crystal & case & theory & total Hirshfeld charge on the first reactant's atoms [e] \\
\hline
the reactant complex of the gas-phase reaction HfCpCl3 + cyclo[NHSiH2NHSiH2] → Hf(NHSiH2NHSiH2Cl)CpCl2 & singlet; second reactant: a molecular model of a silazane ring of two Si; surface modeled: silicon nitride & ωB97X-D3(BJ) & -0.09 \\